Computed values

triclinic C10H12N4O5Te (#1) | HSE06+D3 (remark: doubtful) | electron effective mass m* 3.15 m0
MgAgAs-type TiPtGe | optB88-vdW | electron effective mass m* 0.56 m0
wurtsalt ZnZrN2 | vdW-DF3-opt1 | electron effective mass m* 1.54 m0
trigonal BaRhO6I (#149) | PBEsol (remark: doubtful: two programs disagree under PBEsol) | electron effective mass m* 1.50 m0
tetragonal RbCaCl3 (#127) | vdW-DF-cx | electron effective mass m* 0.43 m0
SrCaSnPbTe4 (P2/m), +2% uniaxial strain along [010] | r2SCAN | electron effective mass m* 0.22 m0
cubic Kr (#225) | HLE17 (remark: doubtful: the result may owe much to the strain of another method's geometry) | electron effective mass m* 0.60 m0; vs experiment: Kr (solid, Fm-3m): electron mass = 0.5 m_e (from Wannier series of methyl iodide impurity, impurity absorption spectra)
monoclinic Ag6AsPS8 (#6) | MS0 | electron effective mass m* 0.24 m0
orthorhombic GaNbO4 (#30) | mBEEF (remark: doubtful) | electron effective mass m* 2.75 m0
rhombohedral Al6Si5 (#167), at 10 gigapascals | HSE06 | electron effective mass m* 0.22 m0
SrPb2SnTe3S (Pm), +2% uniaxial strain along [100], other dimensions held | HLE17 | electron effective mass m* 0.39 m0
Sc3SbSe2Te4 (Pm) | rev-vdW-DF2 | electron effective mass m* 0.64 m0
NiAs-type MgTe (P63/mmc), -1% uniaxial strain along [11-20] | MN12-L | electron effective mass m* 0.33 m0
trigonal MgMnH6 (#149) | HSE06 (remark: not the ground state) | electron effective mass m* 0.48 m0
orthorhombic WMo3S6Se2 (#44) | rev-vdW-DF2 (remark: doubtful) | electron effective mass m* 0.68 m0
trigonal MgCd3Zn2S6 (#156), under biaxial strain of -3% in the (11-20) plane | HSE06 | electron effective mass m* 0.21 m0